Computed values

[r2SCAN+rVV10] Al₂SbAs [P-4m2, no. 115], Re_{Al}, atomically ordered alloy (remark: this charge state isn't settled): nearest-neighbor Re-As distance (charge state +1) = 2.43 Å, distance of the Re atom from the lattice site, charge +1 = 0.13 Å